| crystal | space group | case | theory | E_vac − E_CBM [eV] |
|---|---|---|---|---|
| wurtsalt ZnZrN2 | - | (11-20) surface plane, 9.8 Å film | hybrid DFT (HSE06) | 1.57 |
| CBiO3 | R-3m | sheet, 1 layer | DFT (LDA) | 3.48 |
| Sn3S4Se2 | - | sheet | DFT-PBEsol | 5.22 |
| NaLiZnO2 (sodium lithium zinc oxide) | C2/m, monoclinic | (100) surface plane, 21.1 Å film | DFT (r2SCAN) | 1.91 |
| GaAl2B2As5 | R3m, rhombohedral | (11-20) surface plane, 7.5 Å film | r2SCAN+D4 | 4.25 |
| ordered Ga0.75Al0.25P0.75As0.25 | Pmm2, orthorhombic | (100) surface plane, 9.7 Å film | WC | 4.39 |
| GaAl2N3 (gallium aluminum nitride) | I-4m2, tetragonal | (100) surface plane, 6.3 Å film | r2SCAN+D3(BJ) | 3.26 |
| ordered InP0.25As0.25Sb0.5 | P3m1, trigonal | (11-20) surface plane, 6.6 Å film | hybrid DFT (HSE06) | 4.00 |
| Hf2RuPdBi2 intermetallic | I-42d, tetragonal | (010) surface plane, 4.5 Å film | HISS+SOC | 3.60 |
| ordered In0.5Al0.5S | C2, monoclinic | (100) surface plane, 15.0 Å film | hybrid DFT (HSE06) | 3.20 |
| CsTlCu2Cl4 (cesium thallium copper chloride) | I222, orthorhombic | (010) surface plane, 11.9 Å film | DFT (r2SCAN) | 2.29 |
| ordered Rb0.8K0.2F | I4/m, tetragonal | (100) surface plane, 8.8 Å film | hybrid DFT (HSE06) | 0.58 |
| L-Mg2NF | - | (110) surface plane, 5.9 Å film | HSEsol | 2.56 |
| ordered In0.5Al0.5P0.5Sb0.5 | Cc, monoclinic | (010) surface plane, 4.2 Å film | hybrid DFT (HSE06) | 3.44 |
| GaAl2AsSb2 | I-4m2 | (100) surface, 8.5 Å film | DFT (r2SCAN) | 4.02 |
| Mg2SeI2 | - | sheet | hybrid DFT (HSE06) | 3.26 |